First-principles data

Rb$_2$GeCl$_4$Br$_2$ in I4/mmm by r2SCAN meta-GGA -> lattice constant a 7.233 Å, lattice constant c 10.12 Å
Ru$_3$AuAl$_4$ in Pmmm, Ge incorporated on the Al sublattice (next to 6 Al and 8 Ru), 1 out of 16 by DFT (PBEsol) -> substitution energy 0.75 eV